1. CaPd4P2 [P42/mnm], (001) surface, 7.4 Å film: PBEsol vacuum work function 4.29 eV
2. rhombohedral rubidium thallium iodide RbTlI$_{2}$ [R$\bar{3}$m]: HSE06 lattice constant a 5.149 Å, unit-cell parameter c 25.23 Å
3. tetragonal Sr-Ca-Au-Ga compound Sr$_{2}$CaAu$_{4}$Ga$_{3}$ [P$\bar{4}$m2]: r²SCAN+SOC N(E) within ~0.4 eV of E$_{F}$ 0.462 states/eV per atom
4. tetragonal Mg-Hf-Ga compound MgHf$_{2}$Ga$_{9}$ [P4/mmm], neutral Hf vacancy, 24-atom supercell: PBEsol N(E) within ~0.4 eV of E$_{F}$ 0.403 states/eV per atom
5. BeTlSbCl6 [P3], sheet, 1 layer: rev-vdW-DF2 hole eff. mass (directional harmonic avg.) 2.824 mₑ
6. minium (lead tetroxide), Mo substitutional on Pb (3-fold site), 1 out of 12: MS2 (remark: doubtful: it includes the strain energy of another functional's geometry) ΔE$_{sub}$ -2.79 eV
7. double perovskite Sr$_{2}$CoNbO$_{6}$ [Fm$\bar{3}$m], neutral Sr vacancy, 40-atom supercell: PBEsol maximum site-projected spin moment 0.373 μB
8. AlSn5Ge8Te14 [P1], close pair: r2SCAN (remark: doubtful) defect–defect interaction energy (negative if attractive) -0.260 eV
9. tetragonal Sr-Au-Zn compound SrAu$_{2}$Zn$_{2}$ [P4/nmm]: r2SCAN E$_{f}$ -0.55 eV/atom
10. B20 PtAl: rev-vdW-DF2 N(E) within ~0.4 eV of E$_{F}$ 0.240 states/eV per atom
11. trigonal Gd-Ir-In compound GdIrIn [P31m], Pt substitutional on Ir (next to 6 Gd and 3 In), 1 out of 9: r2SCAN ΔE$_{sub}$ -1.01 eV
12. gallium(III) antimonide-I, P substitutional on Sb, 1 out of 16: PBEsol (remark: doubtful) ΔE$_{sub}$ -0.25 eV
13. Sr2Bi2O7 [Imma]: r²SCAN+D3(BJ) calculated maximum bandgap in the neighbourhood of the Fermi energy 0.909 eV, calculated energy gap between occupied and unoccupied states 0.909 eV
14. monoclinic WMo$_{2}$Se$_{3}$Te$_{3}$ [Cm], 2D sheet, 1-layer: rev-vdW-DF2 conduction-band effective mass 0.54 mₑ
15. cubic caesium hexafluorotitanate [Fm$\bar{3}$m], vanadium substitutional on Ti, 1 out of 4: r²SCAN+D3(BJ) (remark: doubtful: the run may have ended in a false, metastable or unconverged electronic or spin state) ΔE$_{sub}$ 3.05 eV
16. monoclinic Ca$_{4}$O$_{3}$F$_{2}$ [C2/m]: HSE03 calculated E$_{g}$ (direct) 5.403 eV, hole eff. mass (directional harmonic avg.) 1.650 mₑ